First-principles data

formula & space group & system & method & result \\
\hline
hexagonal KBC & No. 187 & - & DFT (r2SCAN) & average volume per atom 11.5 Å³/atom \\
MgY2ZrN4 & I-42m & - & DFT (PBEsol) & elastic tensor component C13 107.6 GPa; elastic tensor component C33 141.0 GPa; elastic tensor component C44 55.68 GPa; Poisson's ratio (Voigt–Reuss–Hill average) 0.361; polycrystalline longitudinal sound velocity 6.087 km s⁻¹; transverse wave speed cT in a polycrystalline solid 2.842 km s⁻¹ \\
orthorhombic Sr2CoO3 & No. 71 & - & hybrid DFT (HSE06) & lowest zone-centre optic mode frequency (negative when imaginary) 123.2 cm-1 \\
hexagonal ZrPtNiGa & No. 187 & - & DFT (r2SCAN) & formation energy -0.85 eV per atom \\
rhombohedral V2WC2 & No. 160 & - & DFT (r2SCAN) & room-temperature resistivity 30.9 μΩ cm \\
orthorhombic ScCo2CSi & No. 42 & - & hybrid DFT (HSE06) & DOS near EF (about ±0.4 eV) 0.256 states/eV per atom; max. Γ phonon freq. (computed cell) 560.7 cm-1 \\
rhombohedral LiAuH2 & No. 166 & uniaxial strain ε = -2% along [11-20] & vdW-DF2 & elastic strain energy 0.660 meV per atom; applied uniaxial stress (σ > 0 for tension) -0.727 GPa \\
tetragonal TaNbN & No. 129 & - & DFT (r2SCAN) & lowest zone-centre optic mode frequency (negative when imaginary) 98.98 cm-1 \\